Computed values

HISS run on Si in place of C close to the boundary between the SiO2 film and the 4H-SiC(11-20) substrate, 3.7 Å past interface 2 into 4H-SiC, position bonded to 4 silicon atoms (remark: one site in one model; a metastable level in HSE06; includes a wider rearrangement of the stack; not converged with the cell's size; its depth differs with its charge; the same calculation in HSE06 missed its lab check) finished: transition level above valence band of 4H-SiC (+2/+1) = 2.46 eV